| Compound | Functional | Remark | Adsorption energy referenced to the isolated gas-phase atom (negative if bound) [eV] |
|---|---|---|---|
| a single Ru adatom on one layer of pseudomorphic Ir on Cu(111) | RPBE | the same calculation in r2SCAN+rVV10 missed its lab check on metal adatoms; functionals disagree on its spin; the added element's arrangement is assumed | -4.515 |